First-principles data

## SmPt2Ge (Pnma)
DFT (LDA) results
average volume per atom: 17.9 A^3/atom

## Ba16ThSn15O48 (Fm-3m)
B3LYP results
calculated energy gap: 2.79 eV

## Sr5In3 (I4/mcm)
DFT (r2SCAN) results
mass density: 4.09 g/cm^3
decomposition energy (negative if stable): 9 meV/atom
cohesive energy of the solid: 2.48 eV per atom
DOS(EF): 0.72 per eV per atom

## beta-LiPb (Pm-3m)
DFT (r2SCAN) results
mass density: 8.01 g/cm^3
decomposition energy (negative if stable): -27 meV/atom
cohesive energy of the solid: 2.52 eV per atom
DOS(EF): 0.32 per eV per atom